Calculated properties

KGeSiH [P3m1, No. 156] was studied in G0W0 with spin-orbit coupling, where its calculated electronic band gap equals 1.8 eV.

Within r2SCAN, AgAuSe [Cmme, No. 67] is found to have a me* of 0.20 m_e.

vacancy-ordered double perovskite rubidium hexachloropalladate was studied in a constant relaxation time in r²SCAN with spin-orbit coupling, where its n-type Seebeck coefficient S (CRTA, n = 10²¹ cm⁻³, T = 600 K) equals -83 uV/K and its p-type Seebeck coefficient S (CRTA, p = 10²¹ cm⁻³, T = 600 K) equals 192 uV/K.

Within r2SCAN, LaZrF7 [P2_1, No. 4] is found to have a mean atomic volume of 17 Å^3/atom.

Within r2SCAN, CuScS2 [Pnma] is found to have a high-frequency dielectric constant of 8.98.

Within r2SCAN, Cr4AlB4 [Immm, No. 71] is found to have a density of 5.80 g cm⁻³, a decomposition energy (negative if stable) of -11 meV atom⁻¹, a crystal binding energy relative to isolated atoms of 5.12 eV/atom and a DOS at the Fermi level of 0.32 per eV per atom.

Within HSE06, LiGaSiTe4 [I-4, No. 82] is found to have a calculated electronic band gap of 2.0 eV.

Within r2SCAN, Na2Nb4O11 [C2] is found to have a magnetic moment per atom of 0.0 μB per atom.

BaBiSe [P4/nmm, No. 129] was studied in PBE, where its mean atomic volume equals 37 Å^3/atom.

La2Ir2In [P4/mbm, No. 127] was studied in r2SCAN, where its magnetic moment per atom equals 0.0 μB per atom.

Within r²SCAN+rVV10, NaAsSe2 [Cc, No. 9] is found to have a magnetic moment per atom of 0.0 μB per atom.

Within r²SCAN+rVV10, Cs3(NO3)I2 [P321, No. 150] is found to have a magnetic moment per atom of 0.0 μB per atom.